Computed values

| Formula | Symmetry | Case | Theory | Theoretical direct band gap [eV] |
|---|---|---|---|---|
| (010)-oriented Al4InAs3Sb2 surface | Imm2 | 6.3 Å film | HSE | 0.905 |
| (110)-oriented half-Heusler NiScSb surface | F-43m | 8.5 Å film | r²SCAN | 0.191 |
| (100)-oriented HgCdS2 surface | Pna21 | 7.2 Å film | HSE | 2.012 |
| (110)-oriented Al2CO surface | I-42d | 6.2 Å film | HSE | 2.891 |